crystal  space group  functional  remark  ΔH_f [eV per atom]
LaAsSb  No. 129  DFT-PBEsol  -  -0.92
InCu5Sn2  Pmm2  DFT-PBEsol  -  0.06
CaRuCuSi2  I-4m2  DFT (r2SCAN)  -  -0.55
Sc₃CuPd  No. 10  SCAN  doubtful: it includes the strain energy of another functional's geometry  -0.48